| Crystal | System | Theory | Remark | Energy of the crystal that it was cut from relative to the bulk monoclinic (P21/c) phase [meV per cation] |
|---|---|---|---|---|
| slab model of the orthorhombic Pca21 HfO2 (001) surface (free-standing, 2 cation layers) | polar axis [001], clean surfaces, cell relaxed in plane, unrelaxed areas, surfaces named by the polarization before relaxation | r2SCAN on r2SCAN+rVV10 geometries | not checked against measurements | 61.7 |
| unsupported (110) nanosheet comprising 6 cationic layers of t-ZrO2 (P42/nmc) | indexing cell: 3.6 × 3.6 × 5.2 Å, surface substitution: O → 2 F, count on each face: 2 per 26 Å² cell | PBEsol on r2SCAN+rVV10 geometries | not checked against measurements | 78.7 |